Relaxed structures from a DFT study of atomic N adsorbed on Ru(0001) precovered with 1.3 dmbd per nm²

They can include metastable forms and reference structures, such as a clean host or a free molecule. Learned potentials proposed many of the starting structures, and made any amorphous part.

A slab (C12H20NRu100), relaxed in rev-vdW-DF2 with the first 50 atoms held:
133
Lattice="13.5531 0 0 -6.7765 11.7373 0 0 0 25" pbc="T T F"
Ru 0 1.565 6
Ru 2.711 1.565 6
Ru 5.421 1.565 6
Ru 8.132 1.565 6
Ru 10.842 1.565 6
Ru -1.355 3.912 6
Ru 1.355 3.912 6
Ru 4.066 3.912 6
Ru 6.777 3.912 6
Ru 9.487 3.912 6
Ru -2.711 6.26 6
Ru 0 6.26 6
Ru 2.711 6.26 6
Ru 5.421 6.26 6
Ru 8.132 6.26 6
Ru -4.066 8.607 6
Ru -1.355 8.607 6
Ru 1.355 8.607 6
Ru 4.066 8.607 6
Ru 6.776 8.607 6
Ru -5.421 10.955 6
Ru -2.711 10.955 6
Ru 0 10.955 6
Ru 2.711 10.955 6
Ru 5.421 10.955 6
Ru 1.355 0.782 8.138
Ru 4.066 0.782 8.138
Ru 6.777 0.782 8.138
Ru 9.487 0.782 8.138
Ru 12.198 0.782 8.138
Ru 0 3.13 8.138
Ru 2.711 3.13 8.138
Ru 5.421 3.13 8.138
Ru 8.132 3.13 8.138
Ru 10.843 3.13 8.138
Ru -1.355 5.477 8.138
Ru 1.355 5.477 8.138
Ru 4.066 5.477 8.138
Ru 6.777 5.477 8.138
Ru 9.487 5.477 8.138
Ru -2.711 7.825 8.138
Ru 0 7.825 8.138
Ru 2.711 7.825 8.138
Ru 5.421 7.825 8.138
Ru 8.132 7.825 8.138
Ru -4.066 10.172 8.138
Ru -1.355 10.172 8.138
Ru 1.355 10.172 8.138
Ru 4.066 10.172 8.138
Ru 6.777 10.172 8.138
Ru 10.846 1.565 10.228
Ru -1.354 8.603 10.234
Ru -5.425 10.957 10.248
Ru -0.006 1.561 10.3
Ru 2.706 1.57 10.272
Ru 5.431 1.566 10.28
Ru 8.139 1.562 10.299
Ru -1.356 3.909 10.289
Ru 1.363 3.921 10.267
Ru 4.072 3.916 10.258
Ru 6.767 3.925 10.272
Ru 9.489 3.916 10.287
Ru -2.714 6.249 10.269
Ru 0.004 6.263 10.282
Ru 2.723 6.251 10.278
Ru 5.415 6.257 10.264
Ru 8.13 6.264 10.271
Ru -4.065 8.614 10.292
Ru 1.353 8.606 10.285
Ru 4.062 8.609 10.268
Ru 6.788 8.624 10.273
Ru -2.7 10.947 10.281
Ru -0.004 10.955 10.267
Ru 2.715 10.964 10.295
Ru 5.422 10.966 10.287
Ru 1.338 0.803 12.343
Ru 4.051 0.822 12.343
Ru 6.808 0.794 12.338
Ru 2.68 3.147 12.319
Ru 5.434 3.092 12.333
Ru 0.072 3.172 12.333
Ru 8.086 3.152 12.326
Ru -1.351 5.437 12.339
Ru 1.334 5.482 12.332
Ru 9.525 5.46 12.334
Ru -2.72 7.791 12.348
Ru 2.685 7.848 12.327
Ru 8.13 7.845 12.349
Ru 5.45 7.884 12.34
Ru 4.07 10.104 12.333
Ru 1.392 10.186 12.342
Ru 6.763 10.204 12.338
Ru 9.412 0.745 12.411
Ru 12.26 0.745 12.41
Ru 10.84 3.208 12.406
Ru 4.04 5.479 12.425
Ru 6.782 5.497 12.409
Ru 0.034 7.819 12.356
Ru -1.327 10.155 12.431
Ru -4.048 10.194 12.457
N 10.838 1.567 13.401
C 6.653 6.979 14.123
C -1.515 8.684 14.083
H -2.374 7.912 14.223
C -3.798 11.624 14.155
H 3.832 0.66 14.251
H 5.77 7.666 14.333
C 6.49 5.585 14.549
H 7.559 7.476 14.535
C -1.899 10.03 14.501
C -3.385 10.28 14.525
H 5.675 2.873 14.65
C 5.142 5.019 14.632
C 3.946 5.8 14.6
H -0.605 8.247 14.552
H 2.084 0.302 14.654
H 3.993 6.87 14.819
H 3.05 5.318 15
H 3.987 3.255 15.126
H 8.561 5.432 15.143
C 5.024 3.612 15.171
H 7.689 3.896 15.255
C 7.589 4.982 15.399
H 0.018 10.512 15.395
H 5.621 0.104 15.452
H -4.044 8.458 15.523
H -5.27 9.752 15.46
C -1.048 10.748 15.528
C -4.195 9.547 15.575
H 5.353 3.595 16.227
H 7.394 5.169 16.473
H -3.889 9.878 16.586
H -1.348 10.449 16.55

A slab (C12H20NRu100), relaxed in rev-vdW-DF2 with the first 50 atoms held:
133
Lattice="13.5531 0 0 -6.7765 11.7373 0 0 0 25" pbc="T T F"
Ru 0 1.565 6
Ru 2.711 1.565 6
Ru 5.421 1.565 6
Ru 8.132 1.565 6
Ru 10.842 1.565 6
Ru -1.355 3.912 6
Ru 1.355 3.912 6
Ru 4.066 3.912 6
Ru 6.777 3.912 6
Ru 9.487 3.912 6
Ru -2.711 6.26 6
Ru 0 6.26 6
Ru 2.711 6.26 6
Ru 5.421 6.26 6
Ru 8.132 6.26 6
Ru -4.066 8.607 6
Ru -1.355 8.607 6
Ru 1.355 8.607 6
Ru 4.066 8.607 6
Ru 6.776 8.607 6
Ru -5.421 10.955 6
Ru -2.711 10.955 6
Ru 0 10.955 6
Ru 2.711 10.955 6
Ru 5.421 10.955 6
Ru 1.355 0.782 8.138
Ru 4.066 0.782 8.138
Ru 6.777 0.782 8.138
Ru 9.487 0.782 8.138
Ru 12.198 0.782 8.138
Ru 0 3.13 8.138
Ru 2.711 3.13 8.138
Ru 5.421 3.13 8.138
Ru 8.132 3.13 8.138
Ru 10.843 3.13 8.138
Ru -1.355 5.477 8.138
Ru 1.355 5.477 8.138
Ru 4.066 5.477 8.138
Ru 6.777 5.477 8.138
Ru 9.487 5.477 8.138
Ru -2.711 7.825 8.138
Ru 0 7.825 8.138
Ru 2.711 7.825 8.138
Ru 5.421 7.825 8.138
Ru 8.132 7.825 8.138
Ru -4.066 10.172 8.138
Ru -1.355 10.172 8.138
Ru 1.355 10.172 8.138
Ru 4.066 10.172 8.138
Ru 6.777 10.172 8.138
Ru 10.845 1.566 10.237
Ru -0.001 10.95 10.233
Ru -0.007 1.565 10.284
Ru 2.705 1.569 10.251
Ru 5.428 1.555 10.279
Ru 8.13 1.562 10.286
Ru -1.36 3.911 10.288
Ru 1.358 3.919 10.28
Ru 4.06 3.919 10.271
Ru 6.782 3.918 10.278
Ru 9.494 3.91 10.302
Ru -2.715 6.268 10.267
Ru 0.005 6.26 10.274
Ru 2.712 6.264 10.264
Ru 5.424 6.264 10.255
Ru 8.128 6.27 10.27
Ru -4.066 8.607 10.272
Ru -1.357 8.595 10.276
Ru 1.357 8.61 10.283
Ru 4.076 8.591 10.276
Ru 6.772 8.603 10.269
Ru -5.41 10.969 10.268
Ru -2.711 10.961 10.293
Ru 2.708 10.961 10.299
Ru 5.416 10.971 10.287
Ru 1.338 0.813 12.335
Ru 2.69 3.149 12.341
Ru 0.057 3.168 12.331
Ru 5.416 3.167 12.343
Ru 8.09 3.178 12.325
Ru -1.362 5.484 12.341
Ru 1.36 5.482 12.34
Ru 4.033 5.498 12.317
Ru 6.785 5.455 12.324
Ru 9.5 5.463 12.339
Ru -2.671 7.807 12.332
Ru 0.004 7.786 12.335
Ru 2.688 7.831 12.331
Ru 4.04 10.116 12.319
Ru -4.064 10.187 12.347
Ru 6.802 10.222 12.337
Ru 4.073 0.81 12.449
Ru 6.8 0.763 12.446
Ru 9.442 0.757 12.4
Ru 12.282 0.757 12.409
Ru 10.844 3.222 12.413
Ru 5.398 7.824 12.448
Ru 8.128 7.847 12.413
Ru -1.369 10.136 12.354
Ru 1.389 10.171 12.361
N 10.854 1.569 13.4
C 4.302 2.252 14.144
C 7.99 9.303 14.131
C -0.2 11.041 14.109
H 5.158 3.02 14.25
H -1.061 10.271 14.238
H 7.12 10.013 14.317
C 6.191 0.652 14.512
C 4.706 0.905 14.521
H 3.406 2.674 14.638
C 6.403 7.397 14.625
C 7.777 7.918 14.553
C 5.236 8.224 14.602
H -4.654 9.78 14.554
H 0.704 10.607 14.586
H 6.892 5.246 14.714
H 5.321 9.294 14.817
H 4.324 7.776 15.005
H 5.197 5.665 15.111
C 6.238 6.005 15.196
H -3.722 7.707 15.187
H 8.914 6.195 15.277
H 2.809 0.381 15.434
H 8.102 1.135 15.418
H 6.935 2.472 15.448
C 8.842 7.284 15.421
C 7.036 1.379 15.538
H -2.739 10.827 15.523
C 3.883 0.179 15.565
H 6.516 6.01 16.267
H 8.628 7.473 16.491
H 4.173 0.517 16.578
H 6.725 1.095 16.562

A slab (C12H20NRu100), relaxed in rev-vdW-DF2 with the first 50 atoms held:
133
Lattice="13.5531 0 0 -6.7765 11.7373 0 0 0 25" pbc="T T F"
Ru 0 1.565 6
Ru 2.711 1.565 6
Ru 5.421 1.565 6
Ru 8.132 1.565 6
Ru 10.842 1.565 6
Ru -1.355 3.912 6
Ru 1.355 3.912 6
Ru 4.066 3.912 6
Ru 6.777 3.912 6
Ru 9.487 3.912 6
Ru -2.711 6.26 6
Ru 0 6.26 6
Ru 2.711 6.26 6
Ru 5.421 6.26 6
Ru 8.132 6.26 6
Ru -4.066 8.607 6
Ru -1.355 8.607 6
Ru 1.355 8.607 6
Ru 4.066 8.607 6
Ru 6.776 8.607 6
Ru -5.421 10.955 6
Ru -2.711 10.955 6
Ru 0 10.955 6
Ru 2.711 10.955 6
Ru 5.421 10.955 6
Ru 1.355 0.782 8.138
Ru 4.066 0.782 8.138
Ru 6.777 0.782 8.138
Ru 9.487 0.782 8.138
Ru 12.198 0.782 8.138
Ru 0 3.13 8.138
Ru 2.711 3.13 8.138
Ru 5.421 3.13 8.138
Ru 8.132 3.13 8.138
Ru 10.843 3.13 8.138
Ru -1.355 5.477 8.138
Ru 1.355 5.477 8.138
Ru 4.066 5.477 8.138
Ru 6.777 5.477 8.138
Ru 9.487 5.477 8.138
Ru -2.711 7.825 8.138
Ru 0 7.825 8.138
Ru 2.711 7.825 8.138
Ru 5.421 7.825 8.138
Ru 8.132 7.825 8.138
Ru -4.066 10.172 8.138
Ru -1.355 10.172 8.138
Ru 1.355 10.172 8.138
Ru 4.066 10.172 8.138
Ru 6.777 10.172 8.138
Ru 10.839 1.566 10.239
Ru 2.713 6.261 10.229
Ru -5.419 10.951 10.232
Ru 0.001 1.563 10.288
Ru 2.704 1.551 10.28
Ru 5.428 1.567 10.251
Ru 8.14 1.565 10.285
Ru -1.361 3.909 10.301
Ru 1.343 3.908 10.268
Ru 4.071 3.921 10.276
Ru 6.774 3.917 10.275
Ru 9.493 3.912 10.288
Ru -2.703 6.27 10.272
Ru 0.001 6.269 10.281
Ru 5.418 6.262 10.272
Ru 8.13 6.262 10.275
Ru -4.063 8.592 10.275
Ru -1.36 8.611 10.253
Ru 1.366 8.599 10.279
Ru 4.058 8.601 10.268
Ru 6.779 8.612 10.28
Ru -2.708 10.962 10.294
Ru -0.011 10.964 10.268
Ru 2.723 10.97 10.291
Ru 5.425 10.96 10.295
Ru 6.795 0.807 12.335
Ru 2.715 3.134 12.334
Ru 5.454 3.143 12.336
Ru 0.044 3.175 12.327
Ru 8.075 3.171 12.33
Ru -1.372 5.471 12.345
Ru 1.332 5.454 12.341
Ru 4.102 5.503 12.343
Ru 6.775 5.479 12.336
Ru 9.498 5.486 12.343
Ru -2.729 7.809 12.335
Ru 5.455 7.846 12.331
Ru 8.13 7.785 12.333
Ru -4.043 10.134 12.348
Ru 4.085 10.11 12.326
Ru -1.361 10.178 12.337
Ru 1.346 10.214 12.349
Ru 1.335 0.76 12.446
Ru 9.406 0.76 12.409
Ru 12.245 0.752 12.399
Ru 10.842 3.224 12.411
Ru 2.736 7.809 12.445
Ru 0.015 7.858 12.446
Ru 6.745 10.171 12.36
Ru 4.061 0.813 12.454
N 10.837 1.57 13.397
C 2.525 6.344 14.097
C -5.226 11.027 14.101
C 3.826 2.235 14.153
H 2.964 2.998 14.247
H 1.67 5.571 14.225
C 0.237 9.278 14.157
H -4.366 10.258 14.23
H 1.084 10.051 14.269
C 1.935 0.636 14.513
C 3.421 0.889 14.527
C 2.131 7.686 14.513
C 0.643 7.929 14.52
H 4.719 2.661 14.645
H 3.44 5.915 14.562
H -0.665 9.687 14.647
H 7.422 10.592 14.577
H 5.321 0.363 15.432
H 0.023 1.117 15.414
H -0.076 6.083 15.432
H -1.262 7.4 15.409
H 4.036 8.166 15.426
C 1.088 1.36 15.539
H 1.189 2.453 15.453
C -0.192 7.172 15.531
C 2.971 8.413 15.542
H 2.872 9.506 15.453
H -2.673 10.8 15.496
C 4.248 0.151 15.56
H 3.954 0.47 16.578
H 1.396 1.072 16.562
H 0.109 7.455 16.559
H 2.654 8.127 16.563

A slab (C12H20NRu100), relaxed in rev-vdW-DF2 with the first 50 atoms held:
133
Lattice="13.5531 0 0 -6.7765 11.7373 0 0 0 25" pbc="T T F"
Ru 0 1.565 6
Ru 2.711 1.565 6
Ru 5.421 1.565 6
Ru 8.132 1.565 6
Ru 10.842 1.565 6
Ru -1.355 3.912 6
Ru 1.355 3.912 6
Ru 4.066 3.912 6
Ru 6.777 3.912 6
Ru 9.487 3.912 6
Ru -2.711 6.26 6
Ru 0 6.26 6
Ru 2.711 6.26 6
Ru 5.421 6.26 6
Ru 8.132 6.26 6
Ru -4.066 8.607 6
Ru -1.355 8.607 6
Ru 1.355 8.607 6
Ru 4.066 8.607 6
Ru 6.776 8.607 6
Ru -5.421 10.955 6
Ru -2.711 10.955 6
Ru 0 10.955 6
Ru 2.711 10.955 6
Ru 5.421 10.955 6
Ru 1.355 0.782 8.138
Ru 4.066 0.782 8.138
Ru 6.777 0.782 8.138
Ru 9.487 0.782 8.138
Ru 12.198 0.782 8.138
Ru 0 3.13 8.138
Ru 2.711 3.13 8.138
Ru 5.421 3.13 8.138
Ru 8.132 3.13 8.138
Ru 10.843 3.13 8.138
Ru -1.355 5.477 8.138
Ru 1.355 5.477 8.138
Ru 4.066 5.477 8.138
Ru 6.777 5.477 8.138
Ru 9.487 5.477 8.138
Ru -2.711 7.825 8.138
Ru 0 7.825 8.138
Ru 2.711 7.825 8.138
Ru 5.421 7.825 8.138
Ru 8.132 7.825 8.138
Ru -4.066 10.172 8.138
Ru -1.355 10.172 8.138
Ru 1.355 10.172 8.138
Ru 4.066 10.172 8.138
Ru 6.777 10.172 8.138
Ru 10.839 1.567 10.234
Ru 2.712 6.255 10.232
Ru -0.001 1.564 10.288
Ru 2.716 1.56 10.27
Ru 5.418 1.567 10.277
Ru 8.14 1.565 10.285
Ru -1.362 3.91 10.289
Ru 1.358 3.904 10.268
Ru 4.067 3.917 10.275
Ru 6.773 3.914 10.269
Ru 9.493 3.908 10.296
Ru -2.698 6.256 10.267
Ru 0.003 6.264 10.279
Ru 5.421 6.261 10.267
Ru 8.136 6.264 10.274
Ru -4.07 8.615 10.269
Ru -1.354 8.612 10.25
Ru 1.364 8.596 10.282
Ru 4.062 8.598 10.27
Ru 6.783 8.608 10.27
Ru -5.424 10.952 10.259
Ru -2.722 10.952 10.297
Ru -0.005 10.956 10.274
Ru 2.72 10.967 10.29
Ru 5.419 10.962 10.304
Ru 1.351 0.808 12.332
Ru 4.081 0.803 12.335
Ru 6.774 0.818 12.336
Ru 2.716 3.082 12.332
Ru 5.426 3.131 12.337
Ru 0.068 3.152 12.329
Ru 8.06 3.164 12.332
Ru -1.337 5.446 12.339
Ru 1.339 5.444 12.346
Ru 6.749 5.451 12.326
Ru -2.69 7.78 12.329
Ru 5.426 7.832 12.324
Ru 4.079 10.104 12.325
Ru -1.35 10.197 12.325
Ru 6.737 10.186 12.342
Ru 12.271 0.749 12.402
Ru 9.417 0.758 12.408
Ru 10.849 3.217 12.41
Ru 4.104 5.472 12.352
Ru 9.507 5.454 12.361
Ru 2.744 7.802 12.441
Ru 8.14 7.814 12.408
Ru -4.048 10.193 12.424
Ru 1.351 10.209 12.357
Ru 0.021 7.852 12.46
N 10.845 1.566 13.393
C 2.544 6.317 14.088
C -4.064 7.159 14.116
H 1.689 5.545 14.228
C 0.274 9.27 14.172
H -3.033 7.598 14.312
H 1.129 10.038 14.275
H 9.491 6.124 14.532
C 2.162 7.663 14.507
C 0.677 7.917 14.527
H 3.455 5.878 14.554
C 8.361 7.984 14.557
C -5.034 9.435 14.639
C -3.764 10.094 14.592
H -0.609 9.692 14.681
H 6.387 10.022 14.71
H -2.867 9.514 14.831
H -3.74 11.106 15.006
H 7.215 6.251 15.149
C 7.361 10.226 15.205
H -6.003 11.305 15.154
H 6.308 7.77 15.257
H -0.064 6.072 15.428
C 7.3 7.319 15.404
H 4.066 8.116 15.43
H -1.195 7.436 15.518
C 3.004 8.378 15.543
H 2.92 9.472 15.457
C -0.131 7.162 15.563
H 7.22 9.949 16.267
H 7.557 7.401 16.478
H 0.238 7.402 16.578
H 2.683 8.092 16.563
